First-principles data

SrLuCuSe3 (Cmcm), Zr substituting for Lu, 1 in 6
functional: r²SCAN+D3(BJ)
net spin moment of the cell: 1 μB
largest spin moment on one atom: 0.573 μB

monoclinic Ge5Si7 (P2, no. 3), neutral germanium interstitial, 48 atoms/cell
functional: DFT (r2SCAN)
largest shift of a host atom: 0.154 Å

Cu3Au-type PtNi3, (111)-oriented surface, 8.3 Å slab
functional: DFT-PBEsol
remark: doubtful
net moment: 0.61 μB/atom

Hf3ZrMn4Rh4Ge4 (P-43m)
functional: SOGGA11
remark: doubtful: it includes the strain energy of another functional's geometry
energy of mixing from ZrMnRhGe and HfMnRhGe in the F-43m structure: -0.524 meV/atom

B20 NiSi (P213), Mn substituting for Si, 1 in 16
functional: DFT-PBEsol
density of states within about 0.4 eV of the Fermi level: 0.409 states/eV per atom
spin polarisation near the Fermi level: -15.35 %
net spin moment of the cell: 2.94 μB
largest spin moment on one atom: 2.657 μB

tetragonal Co3Ga2Al intermetallic (P4/mmm, no. 123), neutral cobalt-on-aluminum antisite, supercell size: 24 atoms, reference: pure elements
functional: DFT (r2SCAN)
remark: doubtful: it includes the strain energy of another functional's geometry
defect formation energy: 1.01 eV

orthorhombic MgLaSn intermetallic (Fmmm, no. 69)
functional: DFT (r2SCAN)
volume: 29.0 Å³/atom

BiF2Cl (Cmcm), (001) surface, 3.6 Å film
functional: HSEsol
theoretical smallest direct gap: 4.657 eV

rhombohedral yttrium aluminum oxide Y3AlO (R-3m, no. 166), iron dopant on an aluminum site, substitution level 1/7
functional: hybrid DFT (HSE06)
substitution energy: 1.05 eV

tetragonal zirconium telluride Zr5Te4 (I4/m, no. 87), nitrogen dopant on a tellurium site, substitution level 1/12
functional: DFT-PBEsol
substitution energy: 0.58 eV

Ta5NbC3Se6 (Cm)
functional: r²SCAN-L
remark: doubtful: it includes the strain energy of another functional's geometry
energy of mixing from Nb2CSe2 and Ta2CSe2 in the R-3m structure: -2.511 meV/atom

orthorhombic K3F2Br (Immm, no. 71), (010)-oriented surface, 13.1 Å slab
functional: HSE12
ionization energy: 6.05 eV